r2SCAN ΔSCF on r2SCAN+rVV10 geometries run on α-cristobalite SiO2(101) with 4.9 single silanols per nm², O atom (in Cl3H2HfO3Zr; bonded to H, Hf and Zr) of the adsorbed product of the step Hf-O-H* + ZrCl4 → Hf-O-ZrCl3* + HCl (earlier: HfCl4 binds at O-H and loses Cl as HCl, then H2O replaces the grafted group's Cl with OH, releasing HCl (three times)), coverage 0.61 per nm² (remark: its lab check passed, but had no case like this; the product may have lower forms) finished: O 1s binding energy (referenced to the vacuum level of the adsorbate-free surface, calibrated to one measured line) = 538.47 eV, O 1s chemical shift referenced to the substrate's own O 1s line = 0.50 eV, initial-state component of the O 1s binding energy shift with respect to the substrate line = 0.68 eV, ΔBE_final(O 1s) vs. substrate peak = -0.18 eV
HSE06 ΔSCF on r2SCAN+rVV10 geometries run on hydroxylated m-HfO₂(1̄11) slab with 2.3 singly coordinated and 2.3 bridge-bonded OH groups per nm² of surface, surface O atom (bonded to 3 Hf, and to Hf of the adsorbate; 1.3 Å below the adsorbate-free surface's top heavy atom) beside reacted HfI4 (split into HfI3 (on Hf and O) and I (on Hf)), θ = 0.76 nm⁻² (remark: its lab check passed, but had no case like this; other products may be lower) finished: O 1s binding energy (referenced to the vacuum level of the adsorbate-free surface, calibrated to one measured line) = 535.45 eV, O 1s chemical shift referenced to the substrate's own O 1s line = 0.26 eV
HSE06 ΔSCF on r2SCAN+rVV10 geometries run on amorphous Al₂O₃ surface with OH at an areal density of 7.2 nm⁻², surface O atom (bonded to H and 2 Al; donating an H bond to O; 2.5 Å below the adsorbate-free surface's top heavy atom) beside intact adsorbed SiH2, θ = 0.90 nm⁻² (remark: its lab check passed, but had no case like this; one small patch, and a learned potential made the glass; the surface is metastable, as it has a lower form; at best metastable, as a reacted form is lower; a bond of the surface opens) finished: O 1s binding energy (referenced to the vacuum level of the adsorbate-free surface, calibrated to one measured line) = 538.13 eV, O 1s chemical shift referenced to the substrate's own O 1s line = 2.14 eV
r2SCAN ΔSCF on r2SCAN+rVV10 geometries run on Mo(110)-(2×1) with 0.5 ML of O in threefold hollow sites, O atom (bonded to C, and to 2 Mo of the surface) of intact adsorbed CF3COOH, θ = 0.89 nm⁻² (remark: its lab check passed, but had no case like this; at best metastable, as a reacted form is lower) finished: O 1s BE (vs. E_F, one-point calibration to experiment) = 532.93 eV
PBEsol ΔSCF on r2SCAN+rVV10 geometries run on Si(100)-(2×1):H,OH with one of each on every dimer and all OH along the same edge of the row, surface O atom (bonded to 2 Si; 1.4 Å below the adsorbate-free surface's top heavy atom) beside reacted H2O2 (split into 2 × OH (on Si)), θ = 0.85 nm⁻² (remark: other products may be lower) finished: O 1s binding energy (referenced to the vacuum level of the adsorbate-free surface, calibrated to one measured line) = 535.80 eV